DFT results

crystal & case & functional & remark & average In 3d chemical shift at 6 indium sites from the mean indium binding energy in the defect-free film [eV] & In 3d BE shift vs. the defect-free film's In mean (lowest of 6 In sites) [eV] & In 3d core-level binding energy shift relative to the In average in the defect-free film (maximum over 6 sites where the atom is In) [eV] \\
\hline
low-density a-InGaZnO$_4$ model with ρ = 5.53 g·cm⁻³ & nearest metal to an H on metal at an O vacancy holding one H (charge +1) & r²SCAN ΔSCF & not checked against measurements; a learned potential made the glass; without the cell's charged background, about 0.2 eV higher per unit of positive charge; some sites aren't minima in HSE06; some sites include a lasting rearrangement of the glass & 0.25 & -0.11 & 0.57 \\